According to PBE, dolomite-type SrB$_{2}$SnO$_{6}$ [R$\bar{3}$, no. 148] has a reciprocal of the direction-averaged inverse hole effective mass of 2.791 m₀.
According to r²SCAN+rVV10, AuI [P42/ncm] (remark: without LO-TO splitting) has a highest Γ-point phonon frequency of 200 cm⁻¹.
At the PBEsol level, GeSi$_{2}$N$_{4}$ [Imma, no. 74] ([010]–[001] shear strain: +1.12%) shows an ε(0) of 14.
According to PBE+U, VFeKF$_{6}$ [Imma, no. 74] has a ΔE$_{f}$ of -3.0 eV/atom.